Simulation summary

Q: What does r2SCAN give for a complex of fluorine at the oxygen position and an interstitial hydrogen atom in zircon (ZrSiO$_4$) (lowest formation energy configuration for each q) (remark: the supercell may bias an open shell's anisotropy; not checked against measurements)?
A: The lowest eigenvalue of the elastic dipole tensor in charge state -1, with the Fermi level at the VBM (positive for lattice expansion) is 4.4 eV, the elastic dipole P$_{mid}$ (intermediate eigenvalue, positive for outward expansion of the crystal), charge -1, E$_F$ = VBM is 6.6 eV and the elastic dipole tensor, max. principal value (q = -1, E$_F$ at VBM, > 0 for expansion) is 14.7 eV.

Q: What does scalar-relativistic r2SCAN give for the Ne–V pair (neutral atoms, isolated) (unrestricted formalism, lowest electronic state obtained)?
A: The net number of unpaired electrons at 2.6 Å is 5.

Q: What does HSE06-D3(BJ)//r2SCAN+rVV10 with a ωB97M-V cluster correction give for the reaction O-H* + MoO2Cl2 → O-MoO2Cl* + HCl on (2×1)-reconstructed Si(100) with each dimer capped by one OH and one H (OH groups all on the same side of the row) (1.18 nm² periodic slab model) (remark: r2SCAN+rVV10 missed its lab check on barriers)?
A: The ΔE$_{TS}$ (vs. separated reactants) is -0.33 eV.

Task: estimate the RPBE ΔSCF on r2SCAN+rVV10 geometries result for an Al atom (bonded to 3 C, and to O of the surface) of intact adsorbed AlEt3 on TiN(111), with a full layer of O in the places of the next N, and H on one O in three (coverage 1.08 per nm²) (remark: not checked against measurements; an idealized termination).
Answer: core-level Al 2p3/2 binding-energy shift (relative to Al bonded to 3 C in gaseous AlEt3, after adding the adsorbate-free surface's work function) -2.88 eV

Task: estimate the ωB97M-V/SMD//B3LYP-D4 with 12 explicit outer waters result for the aqueous half-reaction [Cu(SO4)2(H2O)4]²⁻ + e⁻ ⇌ [Cu(SO4)2]³⁻ + 4 H2O (ligand, in any protonation state: sulfate) (remark: the method's mean absolute error on like measurements is 0.19 V).
Answer: standard redox potential (vs. SHE) -0.13 V

Task: estimate the ωB97X-D3(BJ) result for gaseous ZnF2⁻ (doublet, anion of: zinc difluoride).
Answer: zero-point energy E$_{ZP}$ 0.068 eV

Task: estimate the r2SCAN+rVV10//rev-vdW-DF2 result for CH$_2$C(O)CC(C)O(ads) → CHC(O)CC(C)O(ads) + H(ads) on the Mo(321) surface (remark: the same calculation in rev-vdW-DF2 missed its lab check).
Answer: energy barrier for the surface reaction from the adsorbed initial state 0.40 eV

Q: What does PBE0-D3(BJ)//ωB97X-D3(BJ) give for the gas-phase oxidative addition PtCl2(CO)2 + CH4 → PtH(CH3)Cl2(CO)2 (remark: the same calculation in ωB97M-V missed its lab check on activation energies)?
A: The enthalpic barrier at 298 K from infinitely separated reactants along the singlet reaction path is 214.5 kJ/mol.